DFT results

gas-phase protolysis Pt(CH3)2CpCl + HCl → Pt(CH3)CpCl2 + CH4 | PBE0-D3(BJ)//ωB97X-D3(BJ) (remark: the same calculation in ωB97M-V missed its lab check on activation energies) | transition-state enthalpy at 298 K (relative to the separated reactants, singlet path, step 1 of 2): 119.6 kJ/mol
gas-phase reaction CoCp(CO)2 + SiF(OSiH3)3 → CoF(CO)2 + Si(OSiH3)3(cyclo[CHCHCHCHCH]), second reactant: a molecular model of a fluoride; surface modeled: silica | PW6B95-D3(BJ)//ωB97X-D3(BJ) (remark: not checked against measurements; another of the model's groups binds in the highest saddle, which may lie too low) | transition-state enthalpy at 298 K (relative to the separated reactants, triplet path, step 2 of 2): 143.6 kJ/mol